DFT results

Crystal & Case & Method & Remark & Result \\
\hline
TiO$_2$(110) (rutile, fluorinated, terminal F: 5.2 nm⁻², bridging F: 5.2 nm⁻²) & etch step *TiF2 + HF(g) → *TiF2-F + H (on 1 O) (HF splitting its H-F bond), site with one Ti having initial d(Ti–O) = 1.86, 1.90, 1.90, 2.02 Å and d(Ti–F) = 1.97, 1.97 Å, cell area 1.15 nm² & r2SCAN+rVV10 & sensitive to the slab's thickness; the surface is metastable, as it has a lower form & zero-point correction to the activation barrier (from the adsorbed state) -0.04 eV; zero-point correction to the transition-state energy (relative to the separated reactants) 0.03 eV; zero-point correction to the adsorption energy before reaction 0.06 eV; zero-point correction to the reaction energy (from the separated reactants to the product) 0.14 eV \\
Si(110) surface with each topmost Si atom bonded to one H atom & etch step (*Si)(*SiH)2Si(OH) + H2O(g) → (*Si)(*SiH)Si(OH)2 + *SiH2 (H2O breaking the Si-Si chain bond), cell area 1.25 nm² & r2SCAN+rVV10 & - & zero-point correction to the activation barrier (from the adsorbed state) -0.12 eV; zero-point correction to the transition-state energy (relative to the separated reactants) -0.04 eV; zero-point correction to the adsorption energy before reaction 0.08 eV; zero-point correction to the reaction energy (from the separated reactants to the product) 0.02 eV \\
otherwise H-covered 4H-SiC(11-20) & reaction NH3(g) → NH2* + H* (dissociative adsorption; NH2 goes to the Si atom and H to the C atom) at two bonded surface atoms (bare Si and bare C), 1.07 nm² cell & r2SCAN+rVV10 & - & zero-point correction to the activation barrier (from the adsorbed state) -0.15 eV; zero-point correction to the transition-state energy (relative to the separated reactants) 0.01 eV; zero-point correction to the adsorption energy before reaction 0.16 eV; zero-point correction to the reaction energy (from the separated reactants to the product) 0.09 eV \\
β-Si$_3$N$_4$(0001) with a mixed termination of 6.0 NH$_2$ nm⁻² and 6.0 NH nm⁻² & etch step (*N)ZrF3 + HF(g) → *NH + ZrF4(g) (HF breaking the last Zr-N back bond; once the site has reacted with 2 HF; Zr in place of the reacting Si atom; the site also has a dative bond to *NH2), cell area 1.50 nm² & r2SCAN+rVV10 & a lower adsorbed state, with the proton already passed, may exist & zero-point correction to the activation barrier (from the adsorbed state) -0.01 eV; zero-point correction to the adsorption energy before reaction 0.04 eV \\
a-InGaZnO$_4$ with 6.9 OH/nm² & reaction O-H* + O-SiH2(NEt2)* → (O)2SiH2* + HNEt2 (later ligand exchange; following O-H* + SiH2(NEt2)2 → O-SiH2(NEt2)* + HNEt2; the grafted Si is bonded to one O of the surface), 1.16 nm² supercell & r2SCAN+rVV10 & one patch of a glass that a learned potential made & zero-point correction to the activation barrier 0.04 eV \\
Nb(110) + 3.3 Cl nm⁻² (terrace) & etch step *NbOCl + *Cl → NbOCl2(g) (the Nb is an adatom, and takes Cl from the terrace), 1.23 nm² supercell & r2SCAN+rVV10 & - & zero-point correction to the activation barrier -0.02 eV \\
W(110) with 3.5 I per nm² on its terrace & etch step *WI + *I → WI2(g) (the W is an adatom, and takes I from the terrace), 1.13 nm² cell & r2SCAN+rVV10 & another form of the site takes a further ligand with no barrier & zero-point correction to the activation barrier -0.01 eV \\
a-SiO$_2$ with 4.1 Si-CH$_3$ groups/nm² & etch step (*O)2Si(CH3)2 + HF(g) + NH3(g) → (*O)2SiF(CH3) + CH4(g) + NH3(g) (HF replacing CH3, with NH3 as the proton's relay), Si site with initial bond lengths Si-O 1.64, 1.65 Å and Si-C 1.84, 1.85 Å, breaking the 1.84 Å bond, 1.45 nm² cell & r2SCAN+rVV10 & one patch of a glass that a learned potential made; one site of one small amorphous model & zero-point correction to the activation barrier (from the adsorbed state) -0.03 eV; zero-point correction to the transition-state energy (relative to the separated reactants) 0.13 eV; zero-point correction to the co-adsorption energy of both molecules before reaction 0.16 eV \\